| Formula | Symmetry | System | Functional | Remark | Electron affinity [eV] |
|---|---|---|---|---|---|
| rhombohedral KIrS2 | No. 166 | (11-20) facet, 7.4 Å film | HSEsol | - | 2.82 |
| monoclinic Si (silicon) | No. 12 | (010) facet, 7.7 Å film, hydrogen-capped | rVV10 | - | 3.29 |
| tetragonal CuAlSe2 (copper aluminum diselenide) | No. 84 | (101) facet, 12.5 Å film | r2SCAN | - | 3.49 |
| Ca2ZrO4 | Pbam | (010) surface, 4.9 Å film | WC | - | 0.96 |
| cubic Cs2KIrF6 | No. 225 | (110) facet, 12.8 Å film | WC | - | 1.71 |
| cubic RaTe (radium telluride) | No. 225 | (110) facet, 12.6 Å film | SCAN+rVV10 | - | 2.29 |
| TaS2H | R3m | sheet, 1 layer | HSE06+D3 | - | 3.82 |
| CuBSSe | Cc | (010) surface, 3.6 Å film | BEEF-vdW | - | 4.03 |
| orthorhombic Sc2S2BrI | No. 25 | isolated sheet, 2 layers | TASK | doubtful | 3.99 |
| hexagonal SnZnSeTe | No. 186 | isolated sheet, 2 layers | HSE06 | doubtful | 5.44 |
| cubic SrCaSi | No. 216 | (110) facet, 10.4 Å film | HSE12s | - | 2.59 |
| orthorhombic inverse perovskite Sr3SiO | - | (100) facet, 7.1 Å film | r2SCAN | - | 1.67 |
| cubic K3CrH6 | No. 225 | (110) facet, 5.9 Å film | HSE06 | - | 1.24 |
| MgAuP | P3m1 | (11-20) surface, 10.3 Å film | vdW-DF3-opt1 | - | 4.74 |
| Ca2PbBr6 | - | Cl substituting for Br (next to 1 Ca and 2 Pb) in a sheet, 1 in 18 | r2SCAN+rVV10 | - | 3.36 |
| tetragonal KLiCrO4 | No. 82 | (100) facet, 13.8 Å film | HSE06 | - | 3.18 |